Compound & System & Theory & Remark & lg(r$_{net}$ / s⁻¹) per site, competing pathways excluded, T = 150 °C & lg(r$_{net}$ / s⁻¹) per site, competing pathways excluded, T = 250 °C & lg(r$_{net}$ / s⁻¹) per site, competing pathways excluded, T = 350 °C \\
\hline
amorphous Al2O3 with 7.2 OH per nm² & reaction [C4H10O3P]* + Mo(cht)(CO)3 → [C4H10O3P]Mo(cht)(CO)2* + CO (Mo(cht)(CO)3 = tricarbonyl(cycloheptatriene)molybdenum) at a full inhibitor layer of butylphosphonic acid (bound by BuPO3H2 + OH* → PC4H10O3* + H2O; 5.4 per nm²), 1.11 nm² cell, gas at 10 Pa & transition-state theory on HSE06-D3(BJ)//r2SCAN+rVV10 & not checked against measurements; a higher saddle may lie on the way; from a constrained structure, not a true saddle; one patch of a glass that a learned potential made; the reference layer relaxed to a lower form; the slab has a lower form; with estimated vibrations & -30.0 & -24.7 & -21.0 \\
amorphous Si3N4 with 4.3 NH2 and 4.3 NH per nm² & reaction [C2H2N3]* + HfCl4 → Cl* + [C2H2N3]HfCl3 at a full inhibitor layer of 1,2,4-triazole (bound by triazole + NH2* → C2H2N3* + NH3; 3.4 per nm²), 1.16 nm² cell, gas at 10 Pa & transition-state theory on r2SCAN+rVV10 & not checked against measurements; its edge-sharing tetrahedra may be unusually reactive; one patch of a glass that a learned potential made; the slab has a lower form; with estimated vibrations & -15.5 & -10.1 & -7.4 \\